Computed values

According to transition-state theory on rev-vdW-DF2//r2SCAN+rVV10 (no better than guessing on published processes), the initial uptake of MoCl5 after the inhibitor methanethiol (100 Pa; a full layer wherever it stays) on bare TiN(100) versus amorphous SiO2 with 4.1 OH per nm² (precursor at 10 Pa) (remark: this method missed its lab check on sticking probabilities; first steps on ideal surfaces, not a film's selectivity; one patch of a glass that a learned potential made; the limits are for a further step that takes 1 s or no time; the slab has a lower form; this approach missed its lab check on selectivity; uptake on SiO2 may be too low; uptake on TiN(100) is rough) has a lower limit of the base-10 logarithm of the rate of uptake on TiN(100) relative to that on SiO2 at 250 °C of 0.9, a lower limit of the base-10 logarithm of the rate of uptake on TiN(100) relative to that on SiO2 at 400 °C of -2.5, an upper bound on log10(r_TiN(100)/r_SiO2) at 250 °C of 1.9 and an upper bound on log10(r_TiN(100)/r_SiO2) at 400 °C of 2.1.